{"formula": "Hf₂S", "sg": "P6₃/mmc", "case": "(101̄0) slab, 5.8 Å film", "xc": "DFT-PBEsol", "⟨d_NN⟩ [Å]": 2.510, "vertical distance between the film's topmost and bottommost nuclei [Å]": 4.428, "shortest interatomic distance [Å]": 2.479}